Compound	Space group	System	Method	Remark	Substitution energy [eV]
HfSi2	C2/c	Pb substituting for Si (next to 6 Hf and 2 Si), 1 in 20	OFR2	doubtful: it includes the strain energy of another functional's geometry	2.31
tetragonal zinc aluminum tin nitride Zn3Al2Sn3N8	P-4, No. 81	substitutional germanium impurity at the aluminum site (Ge_Al) (site 2 of 2), 1 in 4	DFT-LDA	doubtful: it includes the strain energy of another functional's geometry	2.64
trigonal Hf3Ti3C2N4	P3m1, No. 156	substitutional zirconium impurity at the hafnium site (Zr_Hf) (site 3 of 3), 1 in 12	DFT (r2SCAN)	-	0.17
hexagonal ruthenium boride Ru2B3	P63/mmc, No. 194	substitutional silver impurity at the ruthenium site (Ag_Ru), 1 in 16	DFT (PBEsol)	-	4.16
tetragonal Ta2Co intermetallic	I4/mcm, No. 140	substitutional sodium impurity at the tantalum site (Na_Ta), 1 in 16	SevenNet-0 (machine-learned potential)	-	3.21
hexagonal titanium germanide Ti5Ge3	P63/mcm, No. 193	substitutional ruthenium impurity at the germanium site (Ru_Ge), 1 in 12	DFT (PBEsol)	-	1.71
InVO4-V	-	substitutional germanium impurity at the indium site (Ge_In), 1 in 4	r²SCAN+D3(BJ)	-	0.88
ZnN2F2	C2/m	Ga substituting for Zn, 1 in 7	r²SCAN+D3(BJ)-ATM	doubtful: the cell isn't fully relaxed	1.78